DFT results

RPBE gives interstitial B at the Σ5 (310)[001] symmetric tilt grain boundary in fcc Cu (0.20 nm² of boundary per B atom, tensile test along the boundary normal at T = 0 K, in-plane lattice constants held fixed, 40-site bicrystal, shortest in-plane dimension 3.6 Å, boundary separation 12 Å) (remark: not checked against measurements) an ideal tensile strength change vs. pristine GB of 12.4 %.